First-principles data

formula	symmetry	case	functional	workfunction [eV]
GaAu8K4(100) slab	C2/m, No. 12	-	r2SCAN	2.92
Mn2Co3Al	P-3m1	(10-12) surface	r2SCAN	4.61
Be3Ta2(170) slab	Cmcm, No. 63	-	r2SCAN	4.79
GaRu2Y2(001) slab	Immm, No. 71	-	r2SCAN	2.30
Zn3Ni2Gd(20-21) slab	P6/mmm, No. 191	-	r2SCAN	3.82
Rh3BaSi2(211) slab	Imma, No. 74	-	r2SCAN	3.58
TiTaRe2	Fm-3m	(311) surface	r2SCAN	3.96
ZrCuGe	Pnma	(112) surface	r2SCAN	4.25
PtV(102) slab	P4/mmm, No. 123	-	r2SCAN	4.37
Au3Pd(213) slab	I4/mmm, No. 139	-	r2SCAN	5.14
NbTiB4(10-12) slab	P6/mmm, No. 191	-	r2SCAN+rVV10	4.50
AcCu2Zn9	I41/amd	(110) surface	r2SCAN	3.54